compound; space group; functional; result; experiment
LiBiO2; P4mm; rev-vdW-DF2; "crystal density 7.291 g cm⁻³; average nearest-neighbor distance 2.058 Å; a-axis length 3.952 Å; lattice constant c 3.615 Å; average nearest-neighbor distance at the 4-coordinate Bi site 2.244 Å"; -
scheelite-type hafnium(IV) silicate; I41/a, #88; DFT (PBE); "crystal density 7.583 g cm⁻³; average nearest-neighbor distance 1.745 Å; a-axis length 4.747 Å; lattice constant c 10.52 Å; average nearest-neighbor distance at the 8-coordinate Hf site 2.202 Å"; density = 7.76 g/cm³ (scheelite type), a = 4.719, c = 10.433 Å (scheelite type)
magnesium hafnate (MgHfO3); Cmce, #64; DFT (PBEsol); "crystal density 7.006 g cm⁻³; average nearest-neighbor distance 2.054 Å; a-axis length 10.14 Å; lattice parameter b 9.185 Å; lattice constant c 5.107 Å; average nearest-neighbor distance at the 4-coordinate Hf site 2.067 Å"; -
NbHf4CrN6; P-3m1, #164; DFT (PBEsol); "crystal density 12.13 g cm⁻³; average nearest-neighbor distance 2.192 Å; a-axis length 3.150 Å; lattice constant c 15.03 Å; average nearest-neighbor distance at the 6-coordinate Hf site 2.232 Å"; -